Computed values

a-InGaZnO4 obtained at a quenching rate of 3 K ps⁻¹, Zn atom (bonded to 4 O; 3.34 Å from the defect) at interstitial H (charge -1; as a hydroxyl; nearest metals Ga at 2.5 Å, Zn at 2.5 Å, In at 2.6 Å, In at 2.6 Å and Zn at 3.3 Å) by r2SCAN (remark: such values missed their lab check; a learned potential made the glass; it may ionize in a larger cell; metals trap two of the electrons, and in HSE06 such forms are almost never as stable as charge +1) → ⁶⁷Zn quadrupolar coupling constant C_Q -24.9 MHz, EFG asymmetry parameter η 0.35
amorphous In-Ga-Zn oxide (In:Ga:Zn = 1:3:2), Zn atom (bonded to 4 O at 1.95 to 2.05 Å), defect-free, quenched sample 1 by HSE06 on r²SCAN geometries (remark: such values missed their lab check; a learned potential made the glass) → ⁶⁷Zn quadrupolar coupling constant C_Q 20.8 MHz
amorphous multicomponent oxide with In, Ga and Zn cations in a mole ratio of 1:1:2, Zn atom (neighbours O at 1.92, 2.12 and 2.13 Å; H at 1.72 Å; nearest metal Zn at 2.97 Å; 1.72 Å from the defect) at an O vacancy holding one H (charge -1; as H on metal; the missing O was bonded to 2 In and 2 Zn; nearest metals In at 1.7 Å, Zn at 1.9 Å, Zn at 2.0 Å, Zn at 2.6 Å and Zn at 3.3 Å) by r2SCAN (remark: such values missed their lab check; a learned potential made the glass; it may ionize in a larger cell; metals trap two of the electrons, and in HSE06 such forms are almost never as stable as charge +1; includes a lasting rearrangement of the glass) → ⁶⁷Zn quadrupolar coupling constant C_Q -23.4 MHz, EFG asymmetry parameter η 0.26
amorphous In-Ga-Zn oxide (In:Ga:Zn = 4:1:1), Zn atom (bonded to 4 O; to 5 O without the defect; 2.65 Å from the defect) at an O vacancy holding two H (charge +2; as one H on metal and a hydroxyl; the missing O was bonded to 2 In, 1 Ga and 1 Zn; nearest metals In at 1.6 Å, Ga at 2.4 Å, In at 2.5 Å, Zn at 2.8 Å and In at 3.7 Å) by r2SCAN (remark: such values missed their lab check; a learned potential made the glass) → ⁶⁷Zn quadrupolar coupling constant C_Q 29.3 MHz, EFG asymmetry parameter η 0.62
amorphous In-Ga-Zn oxide (In:Ga:Zn = 4:2:3), Zn atom (bonded to 4 O; 3.34 Å from the defect) at interstitial H (charge -1; as H on metal; nearest metals In at 1.9 Å, In at 2.1 Å, In at 3.0 Å, Zn at 3.3 Å and Ga at 3.6 Å) by LAK on r²SCAN geometries (remark: such values missed their lab check; a learned potential made the glass; usually not the lowest form at this charge) → ⁶⁷Zn quadrupolar coupling constant C_Q -33.8 MHz
amorphous indium-zinc oxide (1:3 In:Zn), Zn atom (bonded to 4 O at 1.90 to 2.10 Å), defect-free, quenched sample 3 by r²SCAN with semicore states (remark: such values missed their lab check; a learned potential made the glass; the sign means little, as η is near 1) → ⁶⁷Zn quadrupolar coupling constant C_Q -19.9 MHz
amorphous In-Zn oxide (In:Zn = 1:5), Zn atom (bonded to 4 O; 2.55 Å from the defect) at interstitial H (charge +1; as a hydroxyl; nearest metals Zn at 2.5 Å, Zn at 2.5 Å, Zn at 2.5 Å, Zn at 2.6 Å and Zn at 2.7 Å) by HSE06 on r²SCAN geometries (remark: such values missed their lab check; a learned potential made the glass) → ⁶⁷Zn quadrupolar coupling constant C_Q 28.1 MHz
amorphous gallium-zinc oxide (1:5 Ga:Zn), Zn atom (bonded to 4 O; 3.25 Å from the defect) at an O vacancy holding one H (charge -1; as H on metal; the missing O was bonded to 1 Ga and 3 Zn; nearest metals Zn at 1.4 Å, Zn at 1.9 Å, Zn at 2.0 Å, Ga at 2.3 Å and Zn at 3.3 Å) by LAK on r²SCAN geometries (remark: such values missed their lab check; a learned potential made the glass; it may ionize in a larger cell; metals trap two of the electrons, and in HSE06 such forms are almost never as stable as charge +1) → ⁶⁷Zn quadrupolar coupling constant C_Q 30.0 MHz
amorphous multicomponent oxide with In, Ga and Zn cations in a mole ratio of 1:3:6, Zn atom (bonded to 5 O at 1.97 to 2.43 Å), defect-free, quenched sample 4 by HSE06 on r²SCAN geometries (remark: such values missed their lab check; a learned potential made the glass) → ⁶⁷Zn quadrupolar coupling constant C_Q 19.5 MHz
amorphous indium-zinc oxide (1:2 In:Zn), Zn atom (neighbours O at 1.95, 2.03, 2.04 and 2.49 Å; H at 1.69 Å; nearest metal In at 2.89 Å; 1.69 Å from the defect) at interstitial H (charge -1; as H on metal; nearest metals Zn at 1.7 Å, Zn at 1.8 Å, In at 2.1 Å, Zn at 3.1 Å and Zn at 3.7 Å) by LAK on r²SCAN geometries (remark: such values missed their lab check; a learned potential made the glass; usually not the lowest form at this charge) → ⁶⁷Zn quadrupolar coupling constant C_Q 19.3 MHz, EFG asymmetry parameter η 0.36
amorphous multicomponent oxide with In, Ga and Zn cations in a mole ratio of 5:1:6, Zn atom (with a share of the trapped electrons; neighbours O at 1.97, 2.04 and 2.05 Å; nearest metal In at 2.73 Å; 5.01 Å from the defect) at interstitial H (charge -1; as a hydroxyl; nearest metals Zn at 2.3 Å, In at 2.6 Å, In at 2.8 Å, Zn at 2.9 Å and In at 2.9 Å) by LAK on r²SCAN geometries (remark: such values missed their lab check; a learned potential made the glass; it may ionize in a larger cell; metals trap two of the electrons, and in HSE06 such forms are almost never as stable as charge +1; the sign means little, as η is near 1) → ⁶⁷Zn quadrupolar coupling constant C_Q -10.1 MHz, EFG asymmetry parameter η 0.97
amorphous In-Ga-Zn oxide (In:Ga:Zn = 2:1:3), Zn atom (bonded to 5 O at 1.99 to 2.49 Å), defect-free, quenched sample 1 by r²SCAN with semicore states (remark: such values missed their lab check; a learned potential made the glass) → ⁶⁷Zn quadrupolar coupling constant C_Q -20.4 MHz
amorphous multicomponent oxide with In, Ga and Zn cations in a mole ratio of 3:1:2, Zn atom (bonded to 5 O at 2.00 to 2.26 Å), defect-free, quenched sample 5 by HSE06 on r²SCAN geometries (remark: such values missed their lab check; a learned potential made the glass) → ⁶⁷Zn quadrupolar coupling constant C_Q -8.3 MHz
amorphous gallium-zinc oxide (1:2 Ga:Zn), Zn atom (bonded to 4 O; 3.69 Å from the defect) at an O vacancy (charge 0; the missing O was bonded to 4 Zn; nearest metals Zn at 1.5 Å, Zn at 1.5 Å, Zn at 1.8 Å, Ga at 2.9 Å and Zn at 3.0 Å) by r2SCAN (remark: such values missed their lab check; a learned potential made the glass; the sign means little, as η is near 1) → ⁶⁷Zn quadrupolar coupling constant C_Q 22.3 MHz, EFG asymmetry parameter η 0.95
amorphous indium-zinc oxide (1:1 In:Zn), Zn atom (bonded to 4 O; 3.38 Å from the defect) at interstitial H (charge -1; as a hydroxyl; nearest metals Zn at 2.3 Å, In at 2.5 Å, In at 2.6 Å, In at 2.8 Å and In at 2.8 Å) by r2SCAN (remark: such values missed their lab check; a learned potential made the glass; metals trap two of the electrons, and in HSE06 such forms are almost never as stable as charge +1; includes a lasting rearrangement of the glass) → ⁶⁷Zn quadrupolar coupling constant C_Q 27.2 MHz, EFG asymmetry parameter η 0.40
amorphous multicomponent oxide with In, Ga and Zn cations in a mole ratio of 5:1:3, Zn atom (bonded to 4 O at 1.90 to 2.02 Å), defect-free, quenched sample 3 by r²SCAN with semicore states (remark: such values missed their lab check; a learned potential made the glass) → ⁶⁷Zn quadrupolar coupling constant C_Q 23.0 MHz